{"formula": "TaTi3CN3", "sg": "#123", "xc": "GFN1-xTB (tight binding)", "single-crystal elastic constant C44 [GPa]": 122.0, "Poisson's ratio from the Hill-averaged bulk and shear moduli": 0.263, "polycrystalline longitudinal sound velocity [km s⁻¹]": 7.103, "shear sound speed (polycrystalline) [km s⁻¹]": 4.028, "Θ_D (elastic) [K]": 649.1}
{"formula": "lutetium zinc indium oxide (LuZn3InO6)", "sg": "#160", "xc": "SevenNet-l3i5+D3(BJ) (machine-learned potential)", "single-crystal elastic constant C44 [GPa]": 39.99, "Poisson's ratio from the Hill-averaged bulk and shear moduli": 0.355, "polycrystalline longitudinal sound velocity [km s⁻¹]": 5.424, "shear sound speed (polycrystalline) [km s⁻¹]": 2.574, "Θ_D (elastic) [K]": 364.8}
{"formula": "zinc scandium aluminum oxide (Zn2ScAl3O8)", "sg": "#166", "xc": "MACE-MPA-0 (machine-learned potential)", "single-crystal elastic constant C44 [GPa]": 73.60, "Poisson's ratio from the Hill-averaged bulk and shear moduli": 0.293, "polycrystalline longitudinal sound velocity [km s⁻¹]": 8.192, "shear sound speed (polycrystalline) [km s⁻¹]": 4.429, "Θ_D (elastic) [K]": 674.5}
{"formula": "Nb2Pt", "sg": "I4/mcm", "xc": "PET-MAD-S 1.6 (machine-learned potential)", "single-crystal elastic constant C44 [GPa]": 76.68, "Poisson's ratio from the Hill-averaged bulk and shear moduli": 0.350, "polycrystalline longitudinal sound velocity [km s⁻¹]": 5.172, "shear sound speed (polycrystalline) [km s⁻¹]": 2.483, "Θ_D (elastic) [K]": 318.8}